Simulation summary

When Y₂TiTe₄ in C2/m is calculated with r²SCAN+rVV10, the hole effective mass at 17° from the normal to the ab plane is 0.76 m₀, the m_h* along b is 1.2 m₀ and the hole effective mass m_h* at 17° from [100] is 1.4 m₀.